Relaxed structures from a DFT study of interstitial O near the interface of amorphous Al2O3 on amorphous In3GaZn2O8

They can include metastable forms and reference structures, such as a clean host or a free molecule. Learned potentials proposed many of the starting structures, and made any amorphous part.

A periodic cell (Al52Ga10In30O159Zn20), relaxed in HSE06:
271
Lattice="11 0 0 0 11 0 0 0 26.1985" pbc="T T T"
O 7.55 9.437 0.233
O 0.278 10.066 0.178
In 8.22 3.512 0.361
O 5.505 7.151 0.587
Zn 3.6 0.248 0.718
In 2.61 3.663 0.714
Zn 6.898 0.199 0.762
O 9.064 5.245 0.954
O 6.014 3.172 1.139
Ga 5.743 5.276 1.053
In 10.88 6.216 1.075
O 1.302 7.806 1.113
In 9.399 9.165 1.08
In 3.442 7.434 1.159
O 3.858 5.198 1.415
Zn 0.073 2.217 1.536
O 9.218 2.305 1.675
O 3.289 9.608 1.747
O 3.433 1.905 1.801
Zn 1.337 9.697 2.007
O 5.904 0.061 2.423
O 9.519 7.525 2.393
O 1.385 3.289 2.486
O 0.905 0.65 2.559
O 8.878 10.534 2.589
O 6.551 5.669 2.737
Zn 8.491 5.737 2.75
In 5.359 2.055 2.762
O 0.819 5.818 2.951
O 4.029 7.232 3.21
Ga 2.316 1.691 3.368
Zn 4.078 5.106 3.41
Ga 10.343 0.117 3.537
Zn 8.855 2.724 3.497
In 4.31 9.545 3.562
O 0.203 9.471 3.713
O 7.17 1.95 3.937
O 0.753 6.905 3.874
O 9.446 4.494 4.012
O 4.743 3.467 4.137
O 3.587 0.468 4.205
Ga 10.119 7.884 4.153
O 6.14 8.957 4.248
In 7.275 10.71 4.17
In 0.647 4.215 4.323
In 6.348 6.909 4.533
O 10.058 1.549 4.593
Zn 2.611 7.095 4.559
O 2.665 5.212 4.864
O 1.817 2.504 5.005
O 8.507 7.195 4.967
O 3.019 8.83 5.274
Zn 1.201 9.485 5.413
In 6.302 2.909 5.586
O 8.836 10.212 5.59
O 6.838 5.031 5.662
O 6.343 0.519 5.989
Zn 4.317 0.558 6.003
In 8.947 5.003 6.033
O 10.79 8.169 5.969
O 0.098 4.877 6.231
O 5.09 6.934 6.248
In 3.089 3.881 6.295
In 9.169 1.095 6.471
Zn 1.205 1.546 6.611
O 4.535 2.429 6.633
O 8.105 2.977 6.734
In 8.847 8.431 6.858
O 1.169 10.639 6.916
Zn 0.365 6.59 7.014
In 3.945 8.332 7.163
Zn 5.834 5.484 7.301
O 10.606 2.069 7.497
O 9.322 6.421 7.618
O 4.323 10.363 7.623
O 2.134 2.812 7.83
O 1.795 7.756 7.861
O 7.146 8.762 7.979
In 6.441 10.797 7.998
O 4.16 4.726 8.107
Ga 0.921 9.441 8.246
O 8.373 0.574 8.382
In 4.031 2.531 8.727
In 7.79 2.792 8.84
O 10.169 9.158 8.835
O 5.976 1.732 8.946
O 6.816 4.834 8.905
In 0.362 3.009 9.14
Zn 8.626 5.606 9.237
O 4.39 8.063 9.244
O 9.429 3.853 9.72
Zn 2.264 7.503 9.814
O 1.838 9.639 9.848
In 6.562 8.175 9.904
In 3.971 10.117 9.882
O 3.294 1.07 10.02
In 4.818 5.213 10.058
In 9.274 0.083 10.173
O 6.088 10.202 10.194
O 10.886 1.3 10.344
O 1.787 3.774 10.423
O 8.491 7.202 10.413
Ga 10.14 8.062 10.376
Zn 1.535 0.434 10.678
O 4.611 3.269 10.732
O 0.515 6.921 10.652
Zn 5.975 1.65 10.944
O 7.983 1.678 10.886
O 3.198 6.324 11.053
O 5.997 6.52 11.14
O 9.823 9.525 11.543
Ga 2.971 2.809 11.575
In 9.207 2.972 11.891
In 1.402 5.335 11.865
O 3.72 9.54 12.03
Zn 7.847 6.408 12.159
O 2.094 1.347 12.32
In 4.467 7.487 12.293
O 10.823 4.01 12.451
O 7.944 4.548 12.636
O 5.35 1.228 12.703
O 6.215 8.551 12.719
Zn 5.511 10.34 12.809
O 2.891 4.136 12.855
O 10.024 1.421 13.323
Ga 9.905 8.977 13.32
O 8.679 7.589 13.517
Ga 0.843 1.456 13.616
In 2.452 9.445 13.665
O 0.608 8.392 13.755
O 0.869 5.682 14.017
O 3.399 7.525 14.012
Ga 5.9 2.042 14.224
Al 10.948 4.225 14.175
O 5.673 3.884 14.273
Al 7.511 4.212 14.309
Zn 3.84 4.476 14.387
O 7.705 2.416 14.476
In 7.109 8.511 14.6
O 1.348 10.961 14.57
O 6.344 10.455 14.691
O 0.936 2.894 14.756
O 9.412 9.942 14.839
Al 0.732 7.096 14.961
O 9.445 4.486 15.08
In 9.146 1.088 15.222
O 7.274 5.693 15.38
O 3.055 9.377 15.731
O 5.247 1.572 15.943
O 4.039 5.769 15.919
O 10.193 7.26 15.873
Al 3.626 7.628 15.857
Al 8.961 5.975 15.973
O 5.611 7.675 15.953
O 1.91 6.88 16.223
Al 6.146 0.064 16.306
O 3.005 3.531 16.297
Al 9.754 8.967 16.315
Al 1.818 10.529 16.269
Al 5.756 5.853 16.407
Al 1.221 2.65 16.517
O 8.066 8.472 16.625
O 10.384 2.072 16.699
Al 2.37 5.197 16.709
O 7.827 0.411 16.792
O 2.047 1.146 16.885
O 0.282 9.724 16.934
Al 4.536 2.874 16.962
O 0.643 4.327 17.048
O 5.726 4.187 17.24
Al 9.773 3.602 17.382
O 5.489 9.846 17.4
Al 6.525 8.275 17.493
O 8.886 5.184 17.558
O 8.036 2.907 17.823
O 3.837 7.753 17.87
O 6.61 6.414 17.973
Al 7.259 4.474 18.119
O 2.579 10.266 18.217
Al 7.906 1.252 18.337
Al 4.07 9.408 18.335
O 4.19 2.042 18.454
O 2.53 5.315 18.462
Al 2.53 1.144 18.709
Al 0.824 9.631 18.669
O 1.419 2.59 18.803
Al 2.689 6.974 18.958
Al 1.082 4.388 19.082
O 6.456 0.633 19.152
O 10.191 3.515 19.181
O 1.311 8.017 19.172
O 6.801 8.557 19.246
O 10.135 9.105 19.257
O 9.314 0.906 19.354
O 0.769 0.224 19.548
Al 10.873 1.871 19.524
O 0.022 5.776 19.457
Al 7.193 6.83 19.697
O 7.482 4.769 19.875
Al 10.644 7.459 19.914
Al 5.058 1.571 19.957
Al 9.417 5.062 19.955
O 8.903 6.831 20.047
O 4.508 9.388 20.128
Al 9.457 10.372 20.234
Al 6.352 10.022 20.27
O 3.333 0.906 20.394
O 3.404 6.803 20.56
O 1.805 4.337 20.912
O 5.906 6.42 20.873
O 5.884 2.871 20.952
O 7.95 10.227 21.044
O 0.417 1.922 21.263
Al 6.111 4.667 21.317
Al 4.797 7.792 21.3
Al 0.929 0.207 21.448
O 5.556 0.403 21.369
O 2.055 9.841 21.531
Al 3.769 10.504 21.458
O 9.822 4.644 21.636
O 0.128 7.451 21.629
Al 2.917 5.515 21.652
O 10.388 10.409 21.706
O 6.129 8.826 21.953
Al 1.344 3.11 22.088
O 4.33 4.584 22.213
Al 6.473 1.723 22.277
Al 1.682 8.171 22.378
Al 0.088 5.766 22.524
O 3.59 8.29 22.584
Al 7.524 9.589 22.626
O 8.135 2.299 22.675
O 7.16 4.86 22.821
O 1.857 6.321 22.81
O 2.735 2.414 22.997
Al 8.794 4.09 22.971
O 3.968 10.922 23.259
O 0.991 0.435 23.386
O 0.633 4.057 23.354
O 8.933 8.88 23.437
Al 10.395 9.971 23.382
Al 4.11 3.398 23.513
O 7.022 0.088 23.551
O 5.554 2.386 23.675
Al 2.63 0.848 23.848
O 9.795 5.896 23.764
O 0.717 8.836 23.85
O 4.971 6.449 24.036
Al 8.481 1.455 24.222
Al 6.498 5.75 24.223
Al 4.106 7.907 24.212
Al 5.394 10.796 24.309
Al 9.186 7.374 24.392
O 9.788 0.286 24.5
O 9.32 3.348 24.587
O 7.505 7.097 24.833
O 5.36 9.097 24.797
Al 0.056 3.746 24.964
Al 0.503 0.534 25.274
O 3.963 3.355 25.294
O 2.793 8.033 25.352
O 2.32 0.485 25.499
O 6.511 4.587 25.549
O 7.439 1.766 25.632
Al 5.655 2.578 25.586
Al 1.028 8.486 25.607
O 5.178 0.735 25.796
O 0.434 2.218 25.792
O 10.232 7.758 25.773
Al 6.499 8.191 25.816
O 0.919 4.771 26.122

A periodic cell (Al52Ga10In30O159Zn20, charge -1, net moment 1 μB), relaxed in HSE06:
271
Lattice="11 0 0 0 11 0 0 0 26.1985" pbc="T T T"
O 7.674 9.571 0.21
O 0.351 10.028 0.2
In 8.158 3.557 0.349
In 2.75 3.667 0.639
O 5.565 7.347 0.626
Zn 3.673 0.193 0.674
O 6.034 3.127 1.04
O 9.16 5.189 0.987
Ga 5.787 5.474 1.035
Zn 7.585 0.422 1.109
In 3.469 7.466 1.131
O 1.309 7.654 1.12
In 9.457 9.026 1.058
O 3.943 5.293 1.31
In 0.054 5.985 1.399
Zn 10.892 2.227 1.532
O 8.945 2.083 1.627
O 3.269 9.617 1.748
O 3.471 1.811 1.752
Zn 1.354 9.813 1.961
O 6.074 0.083 2.373
O 0.129 3.966 2.364
O 9.503 7.452 2.393
O 8.938 10.483 2.529
O 0.88 0.845 2.577
In 5.422 2.033 2.667
O 2.178 3.695 2.687
O 6.551 5.706 2.725
Zn 8.464 5.707 2.748
O 3.921 7.241 3.2
Zn 3.782 4.902 3.325
Ga 2.412 1.805 3.386
Ga 10.365 0.09 3.525
Zn 8.856 2.718 3.493
O 0.263 9.439 3.635
In 4.19 9.463 3.622
O 0.577 6.47 3.663
O 7.169 1.947 3.975
O 4.695 3.37 4.069
O 9.282 4.49 4.098
Ga 10.191 7.691 4.118
O 3.507 0.418 4.233
In 7.205 10.684 4.182
Zn 2.331 7.076 4.327
O 6.052 8.939 4.263
In 0.597 4.4 4.379
In 6.244 6.867 4.514
O 9.999 1.488 4.598
O 1.719 2.552 5.006
O 2.638 5.285 4.978
O 8.453 7.149 4.955
O 2.89 8.715 5.257
Zn 1.128 9.481 5.411
In 6.221 2.906 5.557
O 8.766 10.195 5.575
O 6.719 5.005 5.673
O 10.752 8.11 5.902
O 6.284 0.514 6.004
Zn 4.261 0.557 6.007
In 8.836 5.001 6.072
In 2.982 3.876 6.337
O 0.015 4.854 6.339
O 5.137 6.991 6.321
In 9.067 1.095 6.452
Zn 1.098 1.548 6.558
O 4.459 2.435 6.631
In 8.746 8.39 6.746
O 8.024 2.976 6.752
O 1.114 10.63 6.909
Zn 0.288 6.586 7.068
In 3.838 8.293 7.135
Zn 5.758 5.471 7.318
O 10.526 2.002 7.524
O 9.238 6.444 7.633
O 4.256 10.33 7.61
O 2.061 2.762 7.847
O 1.706 7.761 7.89
O 7.135 8.775 7.985
In 6.379 10.777 7.995
O 4.088 4.713 8.137
Ga 0.871 9.463 8.265
O 8.302 0.574 8.378
In 3.978 2.516 8.728
In 7.735 2.775 8.846
O 6.76 4.819 8.923
O 10.129 9.197 8.873
O 5.916 1.711 8.955
In 0.308 3.002 9.124
Zn 8.568 5.6 9.249
O 4.321 8.043 9.234
O 9.384 3.851 9.72
Zn 2.222 7.505 9.826
In 6.513 8.149 9.866
O 1.792 9.647 9.866
In 3.923 10.101 9.866
O 3.254 1.056 10.022
In 9.252 0.064 10.133
In 4.77 5.201 10.07
O 6.032 10.171 10.201
O 10.835 1.315 10.376
O 1.739 3.767 10.425
O 8.449 7.199 10.424
Ga 10.095 8.066 10.382
Zn 1.492 0.447 10.68
O 4.57 3.257 10.742
O 0.469 6.921 10.661
Zn 5.936 1.641 10.945
O 7.949 1.665 10.886
O 3.155 6.321 11.066
O 5.958 6.516 11.137
Ga 2.93 2.813 11.577
O 9.788 9.525 11.556
In 9.194 2.951 11.878
In 1.363 5.332 11.864
O 3.701 9.531 12.029
Zn 7.817 6.409 12.166
O 2.075 1.343 12.325
In 4.441 7.482 12.292
O 10.796 3.998 12.463
O 7.934 4.546 12.641
O 5.336 1.21 12.709
O 6.192 8.531 12.743
Zn 5.508 10.324 12.786
O 2.863 4.137 12.859
O 10.016 1.418 13.337
Ga 9.893 8.971 13.323
O 8.669 7.579 13.529
Ga 0.833 1.452 13.628
In 2.442 9.444 13.664
O 0.6 8.39 13.755
O 0.845 5.679 14.016
O 3.379 7.518 14.014
Ga 5.897 2.02 14.226
Al 10.938 4.214 14.186
O 5.661 3.865 14.271
Al 7.497 4.201 14.309
Zn 3.83 4.459 14.386
O 7.699 2.409 14.479
In 7.106 8.518 14.605
O 1.344 10.958 14.577
O 6.354 10.467 14.692
O 0.939 2.891 14.763
O 9.412 9.937 14.845
Al 0.731 7.093 14.96
O 9.444 4.472 15.105
In 9.148 1.087 15.228
O 7.269 5.681 15.38
O 3.061 9.376 15.726
O 4.039 5.765 15.914
O 10.194 7.258 15.875
Al 3.625 7.625 15.855
O 5.252 1.567 15.953
Al 8.955 5.978 15.972
O 5.612 7.67 15.95
O 1.91 6.878 16.22
Al 6.158 0.065 16.314
O 3.012 3.53 16.296
Al 9.759 8.964 16.319
Al 1.827 10.527 16.272
Al 5.754 5.848 16.408
Al 1.228 2.65 16.529
O 8.07 8.463 16.625
O 10.391 2.073 16.703
Al 2.37 5.196 16.707
O 7.842 0.408 16.794
O 2.059 1.145 16.882
O 0.29 9.722 16.933
Al 4.542 2.873 16.965
O 0.649 4.336 17.032
O 5.73 4.185 17.242
Al 9.781 3.615 17.366
O 5.496 9.839 17.392
Al 6.527 8.267 17.491
O 8.89 5.195 17.561
O 8.046 2.915 17.812
O 3.843 7.75 17.862
O 6.61 6.41 17.971
Al 7.265 4.479 18.122
O 2.591 10.265 18.207
Al 7.92 1.262 18.334
Al 4.08 9.404 18.332
O 4.197 2.047 18.459
O 2.539 5.315 18.458
Al 2.537 1.146 18.71
Al 0.84 9.637 18.668
O 1.431 2.602 18.781
Al 2.699 6.974 18.957
O 6.465 0.64 19.126
Al 1.091 4.395 19.087
O 10.206 3.526 19.168
O 1.324 8.019 19.16
O 6.807 8.553 19.235
O 9.332 0.92 19.347
O 10.154 9.116 19.254
O 0.035 5.787 19.44
O 0.79 0.24 19.531
Al 10.887 1.884 19.518
Al 7.205 6.831 19.698
O 7.501 4.779 19.875
Al 9.431 5.072 19.943
Al 10.659 7.468 19.91
Al 5.077 1.577 19.959
O 8.918 6.843 20.036
O 4.515 9.385 20.117
Al 9.481 10.388 20.23
Al 6.364 10.02 20.263
O 3.336 0.911 20.392
O 3.419 6.804 20.555
O 5.926 2.869 20.945
O 1.815 4.345 20.912
O 5.921 6.42 20.873
O 7.968 10.231 21.014
O 0.446 1.936 21.248
O 5.571 0.401 21.337
Al 6.132 4.668 21.337
Al 4.814 7.793 21.3
Al 0.962 0.221 21.445
Al 3.778 10.503 21.446
O 2.065 9.831 21.503
O 9.848 4.658 21.618
O 0.149 7.455 21.619
Al 2.933 5.52 21.652
O 10.413 10.437 21.697
O 6.159 8.828 21.921
Al 1.357 3.121 22.101
O 4.356 4.589 22.184
Al 6.542 1.697 22.268
Al 1.701 8.178 22.381
Al 0.099 5.776 22.516
O 3.61 8.293 22.581
Al 7.554 9.595 22.605
O 8.191 2.338 22.655
O 1.868 6.322 22.807
O 7.168 4.897 22.853
O 2.76 2.436 22.996
Al 8.828 4.165 22.991
O 3.98 10.923 23.225
O 1.032 0.442 23.366
O 0.631 4.062 23.363
O 8.978 8.903 23.395
Al 10.435 9.988 23.376
O 7.041 0.105 23.474
Al 4.17 3.395 23.478
O 5.601 2.379 23.632
O 9.756 5.909 23.716
Al 2.666 0.862 23.849
O 0.743 8.834 23.848
O 4.964 6.455 24.04
Al 8.578 1.539 24.213
Al 6.531 5.851 24.244
Al 4.137 7.935 24.218
Al 5.432 10.814 24.265
Al 9.209 7.406 24.379
O 9.838 0.305 24.5
O 9.353 3.378 24.592
O 5.399 9.126 24.747
O 7.513 7.235 24.804
Al 0.096 3.76 24.999
O 4.056 3.364 25.245
Al 0.536 0.529 25.298
O 2.812 8.071 25.351
O 2.329 0.542 25.5
O 7.462 1.792 25.554
Al 5.66 2.429 25.566
Al 1.016 8.388 25.617
O 5.118 0.727 25.703
O 6.629 4.824 25.654
O 10.262 7.737 25.742
O 0.379 2.21 25.842
Al 6.568 8.363 25.835
O 1.056 4.77 26.085

A periodic cell (Al52Ga10In30O159Zn20, charge -2), relaxed in HSE06:
271
Lattice="11 0 0 0 11 0 0 0 26.1985" pbc="T T T"
O 0.261 10.146 0.107
O 7.438 9.549 0.323
In 8.316 3.417 0.392
O 5.421 7.274 0.691
Zn 3.597 0.333 0.75
In 2.85 3.858 0.818
Zn 6.853 0.317 1.062
O 6.382 2.356 1.059
O 9.583 5.011 1.054
O 1.108 7.952 1.139
In 9.336 9.113 1.081
Ga 5.944 5.575 1.242
In 3.31 7.565 1.196
In 0.422 5.973 1.412
Zn 0.103 2.342 1.499
O 9.238 2.196 1.73
O 4.714 4.374 1.808
O 2.52 5.718 1.763
O 3.23 9.677 1.753
O 3.361 1.934 1.914
Zn 1.27 9.829 1.939
O 9.42 7.582 2.444
O 0.821 0.713 2.556
O 1.283 3.433 2.562
O 8.775 10.532 2.597
O 5.687 0.116 2.673
Zn 8.749 5.727 2.659
In 5.305 2.337 2.782
O 6.857 5.869 2.799
O 4.056 7.304 3.231
Ga 2.214 1.695 3.431
Zn 3.884 5.171 3.394
Ga 10.272 0.105 3.496
Zn 8.864 2.711 3.532
In 4.283 9.562 3.591
O 0.534 6.49 3.653
O 0.185 9.461 3.693
O 7.122 2.039 3.963
O 9.483 4.465 4.052
Ga 10.201 7.777 4.134
In 7.204 10.738 4.216
Zn 2.333 7.109 4.253
O 3.257 0.324 4.366
O 4.63 3.513 4.397
In 0.638 4.393 4.374
O 6.104 8.975 4.374
O 10.003 1.477 4.637
In 6.421 6.936 4.577
O 2.586 5.301 4.941
O 1.749 2.558 5.036
O 8.553 7.15 5.069
O 2.928 8.673 5.255
Zn 1.218 9.554 5.361
In 6.289 2.854 5.684
O 6.853 4.972 5.705
O 8.758 10.201 5.663
Zn 4.235 0.497 6.017
O 6.291 0.541 6.024
In 8.93 5.04 6.047
O 10.84 8.145 5.953
In 3.167 3.81 6.177
O 5.234 6.946 6.33
O 0.032 4.84 6.353
In 9.15 1.066 6.512
Zn 1.196 1.558 6.622
O 4.501 2.313 6.726
O 8.109 2.937 6.813
In 8.852 8.417 6.842
O 1.217 10.63 6.923
Zn 0.357 6.574 7.047
In 3.876 8.215 7.096
Zn 5.87 5.444 7.33
O 10.611 1.895 7.62
O 4.322 10.254 7.613
O 9.315 6.455 7.694
O 2.099 2.879 7.821
O 1.76 7.725 7.914
O 7.185 8.805 8.035
In 6.41 10.792 8.006
O 4.184 4.694 8.103
Ga 0.895 9.423 8.22
O 8.322 0.569 8.443
In 3.974 2.533 8.746
In 7.773 2.773 8.893
O 10.152 9.179 8.858
O 5.942 1.71 9.014
O 6.813 4.819 8.978
In 0.353 3.031 9.129
O 4.369 7.965 9.206
Zn 8.629 5.592 9.273
O 9.432 3.847 9.765
Zn 2.206 7.496 9.846
In 6.516 8.101 9.85
O 1.78 9.632 9.847
In 3.9 10.054 9.784
O 3.259 1.02 9.971
In 4.765 5.243 10.038
In 9.293 0.096 10.182
O 5.992 10.1 10.297
O 10.864 1.351 10.449
Ga 10.09 8.068 10.38
O 1.728 3.8 10.467
O 8.453 7.188 10.464
Zn 1.522 0.451 10.669
O 0.461 6.932 10.71
O 4.549 3.294 10.757
O 7.965 1.692 10.941
Zn 5.941 1.783 10.99
O 3.148 6.317 11.07
O 5.96 6.507 11.186
Ga 2.921 2.863 11.61
O 9.792 9.525 11.565
In 9.23 2.955 11.929
In 1.346 5.362 11.916
O 3.649 9.469 11.958
Zn 7.815 6.407 12.216
O 2.112 1.36 12.326
In 4.433 7.456 12.316
Zn 5.532 10.297 12.382
O 10.782 4.04 12.555
O 5.352 1.146 12.681
O 7.926 4.54 12.714
O 6.146 8.559 12.815
O 2.847 4.172 12.888
Ga 9.898 8.96 13.335
O 10.053 1.418 13.368
Ga 0.872 1.457 13.636
O 8.632 7.612 13.561
In 2.467 9.444 13.653
O 0.601 8.395 13.782
O 3.359 7.522 14.02
O 0.863 5.692 14.076
Ga 5.963 1.738 14.289
O 5.585 3.647 14.275
Al 7.31 4.108 14.293
Al 10.986 4.214 14.28
Zn 3.807 4.317 14.447
O 7.721 2.373 14.505
In 7.103 8.678 14.618
O 1.376 10.952 14.565
O 0.995 2.875 14.795
O 6.447 10.665 14.764
O 9.405 9.937 14.852
Al 0.73 7.114 15.005
In 9.19 1.086 15.266
O 9.584 4.421 15.343
O 7.263 5.564 15.401
O 3.089 9.381 15.727
Al 3.638 7.626 15.847
O 4.048 5.764 15.893
O 10.176 7.263 15.899
O 5.633 7.669 15.929
Al 8.939 5.967 16.005
O 5.293 1.551 16.07
O 3.042 3.529 16.304
O 1.923 6.901 16.251
Al 9.75 8.975 16.338
Al 1.851 10.526 16.263
Al 5.748 5.849 16.417
Al 6.236 0.097 16.454
Al 1.254 2.644 16.579
O 8.054 8.483 16.627
O 10.428 2.069 16.736
Al 2.391 5.204 16.7
O 7.942 0.39 16.878
O 2.097 1.137 16.873
O 0.3 9.732 16.914
Al 4.558 2.873 16.998
O 0.7 4.358 17.028
Al 9.797 3.674 17.261
O 5.715 4.199 17.276
O 5.51 9.821 17.407
Al 6.52 8.249 17.494
O 8.888 5.25 17.636
O 8.056 2.949 17.774
O 3.854 7.747 17.849
O 6.597 6.418 17.969
Al 7.26 4.491 18.135
O 2.592 10.267 18.206
Al 4.072 9.4 18.316
Al 7.953 1.321 18.368
O 2.562 5.322 18.448
O 4.168 2.073 18.491
Al 2.526 1.146 18.717
O 1.434 2.611 18.73
Al 0.835 9.661 18.655
Al 2.678 6.986 18.926
O 6.454 0.689 19.083
O 10.226 3.559 19.114
Al 1.095 4.411 19.059
O 1.314 8.044 19.139
O 6.78 8.543 19.24
O 10.14 9.149 19.222
O 9.336 0.97 19.395
O 0.057 5.82 19.428
O 0.795 0.258 19.516
Al 10.893 1.918 19.5
Al 7.188 6.822 19.713
O 7.478 4.8 19.886
Al 9.43 5.101 19.86
Al 10.647 7.496 19.888
Al 5.062 1.62 19.969
O 8.911 6.872 19.994
O 4.483 9.402 20.098
Al 6.338 10.03 20.228
Al 9.478 10.412 20.223
O 3.284 0.952 20.419
O 3.402 6.815 20.519
O 1.849 4.331 20.863
O 5.907 6.425 20.901
O 5.89 2.889 20.972
O 7.949 10.236 20.981
O 0.469 1.96 21.222
O 5.539 0.41 21.287
Al 4.775 7.8 21.271
Al 6.088 4.677 21.391
Al 3.77 10.545 21.423
Al 0.984 0.236 21.46
O 2.086 9.814 21.5
O 9.802 4.719 21.559
Al 2.915 5.532 21.624
O 0.115 7.501 21.601
O 10.429 10.431 21.676
O 6.102 8.839 21.879
Al 1.392 3.135 22.082
O 4.342 4.645 22.228
Al 6.508 1.675 22.306
Al 1.684 8.187 22.372
Al 0.053 5.806 22.476
O 8.178 2.348 22.554
O 3.607 8.162 22.625
Al 7.485 9.601 22.558
O 1.823 6.329 22.758
Al 8.806 4.236 22.941
O 7.107 4.885 22.95
O 2.786 2.55 23.068
O 3.955 10.919 23.209
O 1.113 0.535 23.316
O 0.604 4.106 23.278
O 8.869 8.861 23.35
Al 10.329 9.913 23.327
O 6.897 0.036 23.421
O 5.553 2.384 23.637
Al 4.186 3.499 23.6
O 9.698 5.95 23.67
O 0.705 8.878 23.809
Al 2.714 0.949 23.856
Al 8.751 1.687 24.1
O 9.842 0.316 24.33
O 4.883 6.24 24.312
Al 4.032 7.741 24.276
Al 5.364 10.66 24.252
Al 6.501 5.714 24.442
Al 9.105 7.401 24.382
O 9.396 3.438 24.483
O 5.285 8.979 24.75
Al 0.136 3.76 24.931
O 7.437 7.171 24.9
Al 0.528 0.557 25.194
O 7.55 1.871 25.305
O 4.175 3.346 25.383
O 2.678 7.995 25.359
O 2.342 0.617 25.499
Al 5.764 2.294 25.532
Al 0.888 8.504 25.604
O 5.173 0.575 25.73
O 0.266 2.196 25.744
O 10.124 7.886 25.693
O 6.769 4.764 25.927
Al 6.437 8.285 25.885
O 1.133 4.701 25.987
